Calculated properties

HSE06 on r²SCAN+rVV10 geometries predicts that rock salt-type AlN:Sr,Ti (12.5% Sr, 12.5% Ti, relative to all cations) (stress-free, one quasi-random Al36Sr6Ti6N48 cell) (remark: not checked against measurements) has a valence band top measured from that of the wurtzite phase, using anion alignment of -0.24 eV and a shift of the conduction band minimum from its wurtzite-phase value, referenced to the anions of 0.01 eV.
HSE06 on r²SCAN+rVV10 geometries predicts that layered hexagonal Zn0.67Mg0.33O, held flat, with Ge substituted on 4.17% of cation sites and 4.17% of cation sites left vacant for charge compensation (stress-free, one quasi-random Zn28Mg16Ge2O48 cell) (remark: not checked against measurements) has a valence band top measured from that of the wurtzite phase, using anion alignment of 0.01 eV and a shift of the conduction band minimum from its wurtzite-phase value, referenced to the anions of 0.07 eV.
HSE06 on r²SCAN+rVV10 geometries gives Co-substituted ZnO in the zinc blende structure, with a Co cation site fraction of 16.7% (stress-free, one quasi-random Zn40Co8O48 cell) (remark: not checked against measurements; an electronic state is unsure) a valence band top measured from that of the wurtzite phase, using anion alignment of -0.09 eV and a shift of the conduction band minimum from its wurtzite-phase value, referenced to the anions of -0.11 eV.
HSE06 on r²SCAN+rVV10 geometries predicts that AlN, layered hexagonal, buckling suppressed by constraint, cation-site dopants Mg (8.33%) and Sn (8.33%) (stress-free, one quasi-random Al40Mg4Sn4N48 cell) (remark: not checked against measurements) has a valence band top measured from that of the wurtzite phase, using anion alignment of 0.89 eV and a shift of the conduction band minimum from its wurtzite-phase value, referenced to the anions of 0.55 eV.
HSE06 on r²SCAN+rVV10 geometries gives co-substituted layered hexagonal Al0.75Sc0.25N (no buckling allowed) with Ca at a cation fraction of 2.08% and O at an anion fraction of 2.08% (stress-free, one quasi-random Al35Sc12CaN47O cell) (remark: not checked against measurements) a valence band top measured from that of the wurtzite phase, using anion alignment of 1.16 eV and a shift of the conduction band minimum from its wurtzite-phase value, referenced to the anions of -0.37 eV.
HSE06 on r²SCAN+rVV10 geometries predicts that rock salt-type ZnO:Na,In (4.17% Na, 4.17% In, relative to all cations) (stress-free, one quasi-random Zn44Na2In2O48 cell) (remark: not checked against measurements) has a valence band top measured from that of the wurtzite phase, using anion alignment of 0.01 eV and a shift of the conduction band minimum from its wurtzite-phase value, referenced to the anions of 0.28 eV.
HSE06 on r²SCAN+rVV10 geometries gives AlN, layered hexagonal, buckling suppressed by constraint, cation-site dopants Be (12.5%) and Zr (12.5%) (stress-free, one quasi-random Al36Be6Zr6N48 cell) (remark: not checked against measurements) a valence band top measured from that of the wurtzite phase, using anion alignment of 1.22 eV and a shift of the conduction band minimum from its wurtzite-phase value, referenced to the anions of 0.06 eV.
HSE06 on r²SCAN+rVV10 geometries predicts that Mn-substituted ZnO in the zinc blende structure, with a Mn cation site fraction of 16.7% (stress-free, one quasi-random Zn40Mn8O48 cell) (remark: not checked against measurements; an electronic state is unsure) has a valence band top measured from that of the wurtzite phase, using anion alignment of 0.00 eV and a shift of the conduction band minimum from its wurtzite-phase value, referenced to the anions of -0.11 eV.
HSE06 on r²SCAN+rVV10 geometries predicts that layered hexagonal (held flat) ZnS with Mg on 41.7% of the cation sites (stress-free, one quasi-random Zn28Mg20S48 cell) (remark: not checked against measurements) has a valence band top measured from that of the wurtzite phase, using anion alignment of 0.44 eV and a shift of the conduction band minimum from its wurtzite-phase value, referenced to the anions of -0.63 eV.
HSE06 on r²SCAN+rVV10 geometries predicts that halite-type ZnO with cobalt replacing 4.17% of the host cations (stress-free, one quasi-random Zn46Co2O48 cell) (remark: not checked against measurements) has a valence band top measured from that of the wurtzite phase, using anion alignment of -0.19 eV and a shift of the conduction band minimum from its wurtzite-phase value, referenced to the anions of 0.26 eV.
HSE06 on r²SCAN+rVV10 geometries gives rock salt ZnO with Li on 4.17% of the cation sites and compensating vacancies on 2.08% of the O sites (stress-free, one quasi-random Zn46Li2O47 cell) (remark: not checked against measurements) a valence band top measured from that of the wurtzite phase, using anion alignment of 0.06 eV and a shift of the conduction band minimum from its wurtzite-phase value, referenced to the anions of 0.02 eV.
HSE06 on r²SCAN+rVV10 geometries gives rock salt-type GaN:Sr,Hf (4.17% Sr, 4.17% Hf, relative to all cations) (stress-free, one quasi-random Ga44Sr2Hf2N48 cell) (remark: not checked against measurements) a valence band top measured from that of the wurtzite phase, using anion alignment of 0.05 eV and a shift of the conduction band minimum from its wurtzite-phase value, referenced to the anions of -1.07 eV.
HSE06 on r²SCAN+rVV10 geometries predicts that AlN, layered hexagonal, buckling suppressed by constraint, cation-site dopants Ga (4.17%) and Y (4.17%) (stress-free, one quasi-random Al44Ga2Y2N48 cell) (remark: not checked against measurements) has a valence band top measured from that of the wurtzite phase, using anion alignment of 1.18 eV and a shift of the conduction band minimum from its wurtzite-phase value, referenced to the anions of 0.19 eV.